Simulation summary

| formula | symmetry | system | lab value | theory | remark | result |
|---|---|---|---|---|---|---|
| antifluorite magnesium stannide | #225 | - | - | PBE+D3(BJ) | doubtful | electronic density of states near the Fermi level (within about 0.2 eV) 0.104 states/eV per atom |
| AuAg2(0001) | #164 | 14.5 Å film | - | GGA-PBEsol | - | electronic density of states near the Fermi level (within about 0.2 eV) 0.296 states/eV per atom |
| CsCl-type LiAg | #221 | - | - | r²SCAN | - | electronic density of states near the Fermi level (within about 0.2 eV) 0.277 states/eV per atom; mean magnitude of the group velocity on the Fermi surface 10.75 10⁵ m/s |
| copper disulfide (CuS2) | #58 | (100) facet, 4.7 Å film | - | GGA-PBE | - | electronic density of states near the Fermi level (within about 0.2 eV) 0.653 states/eV per atom |
| D03 Mg3La(110) | - | 10.5 Å film | - | r²SCAN | - | electronic density of states near the Fermi level (within about 0.2 eV) 0.647 states/eV per atom |
| titanium monoselenide (TiSe) | #62 | - | - | GGA-PBEsol | - | electronic density of states near the Fermi level (within about 0.2 eV) 0.544 states/eV per atom |
| ordered Ta0.5Nb0.5N(100) | #44 | 7.3 Å film | - | DFT-LDA | - | electronic density of states near the Fermi level (within about 0.2 eV) 0.530 states/eV per atom |
| CoNi | R-3m | - | CoNi (Fm-3m): ordered moment = 1.8 μB (for Co, neutron diffraction) | GGA-PBEsol | - | electronic density of states near the Fermi level (within about 0.2 eV) 1.086 states/eV per atom; mean magnitude of the group velocity on the Fermi surface 3.409 10⁵ m/s; spin polarisation near the Fermi level -71.46 %; maximum local spin moment 1.599 μ_B |